Simulation summary

GGA-PBE run on WC-type tungsten mononitride finished: D(E) averaged from about 0.2 eV below to about 0.2 eV above EF = 0.530 states/eV per atom, ⟨vF⟩ = 6.909 10⁵ m/s